{"formula": "Sc2GaAl2N5", "sg": "Imm2", "xc": "HSE06", "calculated band gap [eV]": 3.68}